Computed values

Within ωB97M-V/C-PCM//B3LYP-D4, the aqueous cleavage of the Si-H bond of SiH3-H by water (helped by H3PO4) (3 further explicit waters, etchant at 1 mol/L, direct path with no adduct) (remark: this method missed its lab check) is found to have a Gibbs energy of activation at 25 °C taken as the largest increase from the reactants or any preceding minimum of 136.0 kJ/mol and a log10 of the reaction rate per bond in 1/s from the Eyring equation at 25 °C with 1 M etchant of -11.0.
aqueous-phase Si–N bond cleavage by H2O in the silicon nitride model cluster SiF$_{3}$-N(SiH$_{3}$)$_{2}$ (no extra explicit H2O, [etchant] = 1 M, alternative associative pathway, not the lowest found) was studied in ωB97M-V/SMD//B3LYP-D4 (remark: this method missed its lab check; ωB97M-V's Si-N barriers are far below those from measured etch rates), where its Gibbs energy of activation at 25 °C taken as the largest increase from the reactants or any preceding minimum equals 114.4 kJ/mol.
Within r2SCAN-D4/SMD//B3LYP-D4, the aqueous cleavage of the Si-C bond of Si(OH)F2-CH2SiH3 (a cluster model of SiC or SiCO) by two HF (3 further explicit waters, etchant at 1 mol/L, its parts already together, an alternative to the lowest path found, associative path) (remark: this method missed its lab check) is found to have a Gibbs energy of activation at 25 °C taken as the largest increase from the reactants or any preceding minimum of 127.5 kJ/mol.
the aqueous cleavage of the Ti-O bond of Ti(OH)3-OTi(OH)3 (a cluster model of TiO2) by F⁻ (6 further explicit waters, etchant at 1 mol/L, a path on which the metal first binds the new group) was studied in ωB97M-V/SMD//B3LYP-D4 (remark: this method missed its lab check; the metal has fewer neighbors than in many solids, so may react far more easily than its film; the metal may hold too few waters; ωB97M-V's barriers on metals are below measured ones; forms with a further bridge, which can be much lower, were left out), where its Gibbs energy of activation at 25 °C taken as the largest increase from the reactants or any preceding minimum equals 36.2 kJ/mol and its log10 of the reaction rate per bond in 1/s from the Eyring equation at 25 °C with 1 M etchant equals 6.5.
the aqueous cleavage of the Ge-O bond of Ge(GeH3)3-OH (a cluster model of germanium) by HF2⁻ (plus 3 explicit H2O, etchant conc. 1 M, proceeding associatively on a path other than the lowest found) was studied in PBE0-D3(BJ)/SMD//B3LYP-D4 (remark: this method missed its lab check; rough, as a constrained structure stands in for a saddle), where its Gibbs energy of activation at 25 °C taken as the largest increase from the reactants or any preceding minimum equals 56.3 kJ/mol.
the reaction of the F⁻ anion with Zr(OH)$_{3}$–OZr(OH)$_{3}$ (model compound for ZrO$_{2}$) that cleaves the Zr–O linkage in water (2 additional explicit H₂O, etchant at 1 mol L⁻¹, path starting with binding of the new group at the metal center) was studied in r2SCAN-D4/SMD//B3LYP-D4 (remark: this method missed its lab check; the metal has fewer neighbors than in many solids, so may react far more easily than its film; the metal may hold too few waters; ωB97M-V's barriers on metals are below measured ones; forms with a further bridge, which can be much lower, were left out), where its Gibbs energy of activation at 25 °C taken as the largest increase from the reactants or any preceding minimum equals 49.1 kJ/mol and its log10 of the reaction rate per bond in 1/s from the Eyring equation at 25 °C with 1 M etchant equals 4.2.
Within LC-ωPBE-D3(BJ)/SMD//B3LYP-D4, the breaking of the Si-O bond in a cluster model of SiGe, SiH(GeH$_{3}$)$_{2}$-OH, on reaction with H$_{3}$PO$_{4}$ in the aqueous phase (1 M etchant, +3 explicit H2O, direct reaction, no adduct formed) (remark: this method missed its lab check) is found to have a Gibbs energy of activation at 25 °C taken as the largest increase from the reactants or any preceding minimum of 53.3 kJ/mol and a log10 of the reaction rate per bond in 1/s from the Eyring equation at 25 °C with 1 M etchant of 3.4.
Within ωB97M-V/C-PCM//B3LYP-D4, aqueous-phase oxidation by peroxyacetic acid of the Si-Si bond in silicon modeled as a Si(OH)$_{3}$-Si(SiH$_{3}$)$_{3}$ cluster (stepwise oxidation mechanism, 3 additional explicit waters, etchant concentration 1 mol/L) (remark: this method missed its lab check) is found to have a Gibbs energy of activation at 25 °C taken as the largest increase from the reactants or any preceding minimum of 80.2 kJ/mol and a log10 of the reaction rate per bond in 1/s from the Eyring equation at 25 °C with 1 M etchant of -1.3.
Within DLPNO-CCSD(T)/CBS//B3LYP-D4 plus ωB97M-V/SMD solvation, Si–N bond cleavage by aqueous HF$_{2}$⁻ in the silicon nitride cluster model Si(OH)$_{3}$-NH$_{2}$ (1 M etchant, 4 more waters treated explicitly, associative channel) (remark: this method missed its lab check; ωB97M-V's Si-N barriers are far below those from measured etch rates) is found to have a Gibbs energy of activation at 25 °C taken as the largest increase from the reactants or any preceding minimum of 31.8 kJ/mol and a log10 of the reaction rate per bond in 1/s from the Eyring equation at 25 °C with 1 M etchant of 7.2.
the aqueous cleavage of the Sn-O bond of SnF3-OSn(OH)3 (a cluster model of SnO2) by HF (3 further explicit waters, etchant at 1 mol/L, a path on which the metal first binds the new group) was studied in PBE0-D3(BJ)/SMD//B3LYP-D4 (remark: this method missed its lab check; the metal has fewer neighbors than in many solids, so may react far more easily than its film; the metal may hold too few waters; ωB97M-V's barriers on metals are below measured ones; forms with a further bridge, which can be much lower, were left out), where its Gibbs energy of activation at 25 °C taken as the largest increase from the reactants or any preceding minimum equals 65.3 kJ/mol and its log10 of the reaction rate per bond in 1/s from the Eyring equation at 25 °C with 1 M etchant equals 1.4.
H$_{3}$PO$_{4}$ attack on cluster-modeled low-k organosilicate (Si(OSiH$_{3}$)$_{2}$(OH)-CH$_{3}$) in water with Si-C bond rupture (3 further explicit waters, etchant at 1 mol/L, a second alternative to the lowest path found, dissociative path) was studied in r2SCAN-D4/SMD//B3LYP-D4 (remark: this method missed its lab check; rough, as a constrained structure stands in for a saddle), where its Gibbs energy of activation at 25 °C taken as the largest increase from the reactants or any preceding minimum equals 176.9 kJ/mol.
the Si–Si oxidation reaction between the HO$_{2}$⁻ anion and the Si(SiH$_{3}$)F$_{2}$–SiH$_{3}$ molecular cluster model of silicon in water (stepwise oxidation mechanism, 4 additional explicit waters, etchant concentration 1 mol/L) was studied in ωB97M-V/C-PCM//B3LYP-D4 (remark: this method missed its lab check; a deeper minimum may come first, from which it would be higher), where its Gibbs energy of activation at 25 °C taken as the largest increase from the reactants or any preceding minimum equals 35.2 kJ/mol and its log10 of the reaction rate per bond in 1/s from the Eyring equation at 25 °C with 1 M etchant equals 6.6.